First-principles data

| compound | system | method | remark | result |
|---|---|---|---|---|
| amorphous Ta2O5 with 4.7 OH per 100 Å² of surface | reaction O-H* + HfCp(NMe2)3 → O-Hf(C5H5)(NMe2)2* + HNMe2 (HfCp(NMe2)3 = (cyclopentadienyl)tris(dimethylamido)hafnium), A = 1.27 nm², P = 10 Pa | transition-state theory on ωB97M-V//r²SCAN+rVV10 | r2SCAN+rVV10 missed its lab check on sticking probabilities; an upper limit; no saddle was found; one patch of a glass that a learned potential made; the slab has a lower form | common logarithm of the net per-site reaction rate in s⁻¹ at 150 °C, competition from other reactions ignored 4.1; common logarithm of the net per-site reaction rate in s⁻¹ at 250 °C, competition from other reactions ignored 4.1; common logarithm of the net per-site reaction rate in s⁻¹ at 350 °C, competition from other reactions ignored 4.0; common logarithm of the net per-site reaction rate in s⁻¹ at 450 °C, competition from other reactions ignored 4.0 |
| α-cristobalite SiO2(101) with 4.9 single silanols per nm² | reaction O-[C3H9Si]* + MoO2Cl2 → O-MoOCl2(O[C3H9Si])* at a full inhibitor layer of (dimethylamino)trimethylsilane (bound by SiMe3(NMe2) + H* → SiC3H9* + C2H7N; 2.5 per nm²), 1.63 nm² cell, gas at 10 Pa | transition-state theory on ωB97M-V//r²SCAN+rVV10 | not checked against measurements; the product can fall back, so it assumes a further step that takes 1 s; with estimated vibrations | common logarithm of the net per-site reaction rate in s⁻¹ at 250 °C, competition from other reactions ignored -16.8; common logarithm of the net per-site reaction rate in s⁻¹ at 400 °C, competition from other reactions ignored -13.5; common logarithm of the net per-site reaction rate in s⁻¹ at 550 °C, competition from other reactions ignored -12.5 |
| a-Si3N4 with an areal density of 4.3 per nm² for NH2 and 4.3 per nm² for NH | reaction N-H* + Ru(EtCp)2 → N-Ru(EtCp)* + EtCpH (Ru(EtCp)2 = bis(ethylcyclopentadienyl)ruthenium) at a full inhibitor layer of butyltrihydroxysilane (bound by Si(nBu)(OH)3 + NH2* → SiC4H11O3* + NH3; 3.4 per nm²), less one molecule per cell,, A = 1.16 nm², P = 10 Pa | transition-state theory on r²SCAN+rVV10 | not checked against measurements; an unconfirmed saddle; its edge-sharing tetrahedra may be unusually reactive; one patch of a glass that a learned potential made; the reference layer relaxed to a lower form; the separated products may be too high; the slab has a lower form; with estimated vibrations | common logarithm of the net per-site reaction rate in s⁻¹ at 150 °C, competition from other reactions ignored -28.8; common logarithm of the net per-site reaction rate in s⁻¹ at 250 °C, competition from other reactions ignored -23.5; common logarithm of the net per-site reaction rate in s⁻¹ at 350 °C, competition from other reactions ignored -19.9 |
| bare Mo(110) slab | reaction HfCl4 → HfCl3* + Cl* at a full inhibitor layer of 3-hexyne (bound by hexyne → C6H9* + ½ H2; 3.3 per nm²), less one molecule per cell,, A = 1.54 nm², P = 10 Pa | transition-state theory on rev-vdW-DF2//r²SCAN+rVV10 | not checked against measurements; from a constrained structure, not a true saddle; the rate leaves out the wait in a deeper state, so may be far too fast; the top may be a constrained point on the way into the layer; with estimated vibrations | common logarithm of the net per-site reaction rate in s⁻¹ at 150 °C, competition from other reactions ignored 0.2; common logarithm of the net per-site reaction rate in s⁻¹ at 250 °C, competition from other reactions ignored 0.2; common logarithm of the net per-site reaction rate in s⁻¹ at 350 °C, competition from other reactions ignored 0.0 |
| amorphous Al2O3 with 7.2 OH per 100 Å² of surface | reaction O-H* + MoCl5 → O-MoCl4* + HCl at a full inhibitor layer of butyl(dimethylamino)dimethylsilane (bound by SiMe2(nBu)(NMe2) + H* → SiC6H15* + C2H7N; 2.7 per nm²), less one molecule per cell,, A = 1.11 nm², P = 10 Pa | transition-state theory on optB88-vdW//r²SCAN+rVV10 | not checked against measurements; an unconfirmed saddle; one patch of a glass that a learned potential made; the reference layer relaxed to a lower form; the separated products may be too high; the slab has a lower form; with estimated vibrations | common logarithm of the net per-site reaction rate in s⁻¹ at 250 °C, competition from other reactions ignored 0.2; common logarithm of the net per-site reaction rate in s⁻¹ at 400 °C, competition from other reactions ignored -0.2; common logarithm of the net per-site reaction rate in s⁻¹ at 550 °C, competition from other reactions ignored -0.4 |
| hydroxylated monoclinic ZrO2 (-111) surface with a bridging OH density of 4.5 nm⁻² | reaction O-H* + MoO2Cl2 → O-MoO2Cl* + HCl at a full inhibitor layer of bis(dimethylamino)dimethylsilane (bound by SiMe2(NMe2)2 + H* → SiC4H12N* + C2H7N; 2.3 per nm²), A = 1.33 nm², P = 10 Pa | transition-state theory on optB88-vdW//r²SCAN+rVV10 | not checked against measurements; an unconfirmed saddle; other bonds change too; the reference layer relaxed to a lower form; with estimated vibrations | common logarithm of the net per-site reaction rate in s⁻¹ at 250 °C, competition from other reactions ignored -16.8; common logarithm of the net per-site reaction rate in s⁻¹ at 400 °C, competition from other reactions ignored -13.4; common logarithm of the net per-site reaction rate in s⁻¹ at 550 °C, competition from other reactions ignored -11.3 |
| bare Ru(0001) slab | reaction Hf(NMe2)4 → C8H23HfN4* + H* (by C-H scission; Hf(NMe2)4 = tetrakis(dimethylamido)hafnium) at a full inhibitor layer of hexafluoroacetylacetone (enol) (bound by Hhfac → C5HO2F6* + ½ H2; 2.5 per nm²), less one molecule per cell,, A = 1.57 nm², P = 10 Pa | transition-state theory on optB88-vdW//r²SCAN+rVV10 | not checked against measurements; assumes that the H is carried off; with estimated vibrations | common logarithm of the net per-site reaction rate in s⁻¹ at 150 °C, competition from other reactions ignored 4.1; common logarithm of the net per-site reaction rate in s⁻¹ at 250 °C, competition from other reactions ignored 4.1; common logarithm of the net per-site reaction rate in s⁻¹ at 350 °C, competition from other reactions ignored 4.0 |
| clean TiN(100) surface | reaction [C5H7O2]* + Ru(EtCp)2 → EtCp* + [C5H7O2]Ru(EtCp)* (Ru(EtCp)2 = bis(ethylcyclopentadienyl)ruthenium) at a full inhibitor layer of acetylacetone (enol) (bound by Hacac → C5H7O2* + ½ H2; 3.4 per nm²), less one molecule per cell,, A = 1.78 nm², P = 10 Pa | transition-state theory on optB88-vdW//r²SCAN+rVV10 | not checked against measurements; a structure isn't fully relaxed; from a constrained structure, not a true saddle; its electronic state is in doubt; the final products' energy is unknown; with estimated vibrations | common logarithm of the net per-site reaction rate in s⁻¹ at 150 °C, competition from other reactions ignored -47.2; common logarithm of the net per-site reaction rate in s⁻¹ at 250 °C, competition from other reactions ignored -38.3; common logarithm of the net per-site reaction rate in s⁻¹ at 350 °C, competition from other reactions ignored -32.3 |
| bare W(110) | reaction Hf(NEtMe)4 → C12H31HfN4* + H* (by C-H scission; Hf(NEtMe)4 = tetrakis(ethylmethylamido)hafnium) at a full inhibitor layer of (dimethylamino)trimethylsilane (bound by SiMe3(NMe2) → SiC5H14N* + ½ H2; 2.0 per nm²), less one molecule per cell,, 1.48 nm² cell, gas at 10 Pa | transition-state theory on rev-vdW-DF2//r²SCAN+rVV10 | not checked against measurements; with estimated vibrations | common logarithm of the net per-site reaction rate in s⁻¹ at 150 °C, competition from other reactions ignored 4.1; common logarithm of the net per-site reaction rate in s⁻¹ at 250 °C, competition from other reactions ignored 4.0; common logarithm of the net per-site reaction rate in s⁻¹ at 350 °C, competition from other reactions ignored 3.5 |
| bare Cu(111) | reaction HfCp2Cl2 → Hf(C5H5)2Cl* + Cl* (HfCp2Cl2 = dichlorobis(cyclopentadienyl)hafnium) at a full inhibitor layer of acetylacetone (enol) (bound by Hacac → C5H7O2* + ½ H2; 2.7 per nm²), less one molecule per cell,, 1.48 nm² cell, gas at 10 Pa | transition-state theory on rev-vdW-DF2//r²SCAN+rVV10 | not checked against measurements; a lower path may exist; the inhibitors move aside, over an unknown barrier; the product can fall back, so it assumes a further step that takes 1 s; with estimated vibrations | common logarithm of the net per-site reaction rate in s⁻¹ at 150 °C, competition from other reactions ignored -12.7; common logarithm of the net per-site reaction rate in s⁻¹ at 250 °C, competition from other reactions ignored -12.9; common logarithm of the net per-site reaction rate in s⁻¹ at 350 °C, competition from other reactions ignored -12.9 |
| amorphous HfO2 with 6.7 OH per 100 Å² of surface | reaction [C2H5O]* + HfCp(NMe2)3 → NMe2* + [C2H5O]Hf(C5H5)(NMe2)2 (HfCp(NMe2)3 = (cyclopentadienyl)tris(dimethylamido)hafnium) at a full inhibitor layer of ethanol (bound by EtOH + OH* → C2H5O* + H2O; 5.9 per nm²), A = 1.19 nm², P = 10 Pa | transition-state theory on rev-vdW-DF2//r²SCAN+rVV10 | not checked against measurements; a higher saddle may lie on the way; from a constrained structure, not a true saddle; in the adsorbed product the ligand only bridges to the surface; one patch of a glass that a learned potential made; the constraint may raise the top; with estimated vibrations | common logarithm of the net per-site reaction rate in s⁻¹ at 150 °C, competition from other reactions ignored -38.7; common logarithm of the net per-site reaction rate in s⁻¹ at 250 °C, competition from other reactions ignored -32.7; common logarithm of the net per-site reaction rate in s⁻¹ at 350 °C, competition from other reactions ignored -28.6 |
| Cu2O(100) surface bearing 5.6 bridging OH groups per nm², representing the native oxide of copper | reaction O-H* + Mo(C6H6)2 → O-Mo(C6H6)(C6H6·H)*, A = 1.43 nm², P = 10 Pa | transition-state theory on HSE06-D3(BJ)//r²SCAN+rVV10 | r2SCAN+rVV10 missed its lab check on sticking probabilities; a lower path may exist; a structure isn't fully relaxed; the product can fall back, so it assumes a further step that takes 1 s; with estimated vibrations | common logarithm of the net per-site reaction rate in s⁻¹ at 150 °C, competition from other reactions ignored -14.5; common logarithm of the net per-site reaction rate in s⁻¹ at 250 °C, competition from other reactions ignored -14.0; common logarithm of the net per-site reaction rate in s⁻¹ at 350 °C, competition from other reactions ignored -13.7; common logarithm of the net per-site reaction rate in s⁻¹ at 450 °C, competition from other reactions ignored -13.5 |